Q: What does r²SCANh give for Ca8Ti15GeO40 (Cm, No. 8)?
A: The calculated Eg^SOC is 4.23 eV, the density ρ is 3.57 g/cm^3 and the decomposition energy (negative if stable) is 34 meV atom⁻¹.

Task: estimate the r²SCANh result for Ag8Cd15Ga8GeS32 (P1, No. 1).
Answer: calculated Eg^SOC 1.71 eV, density ρ 4.65 g/cm^3 and decomposition energy (negative if stable) 17 meV atom⁻¹

Task: estimate the HSE06 result for Ag8Ta3Nb4AsO24 (I4/mmm, No. 139).
Answer: calculated Eg^SOC 2.70 eV, density ρ 7.70 g/cm^3 and decomposition energy (negative if stable) 91 meV atom⁻¹

Q: What does HSE06 give for the copper gold aluminum telluride Cu3AuAl4Te8 (P1, No. 1)?
A: The calculated Eg^SOC is 1.80 eV.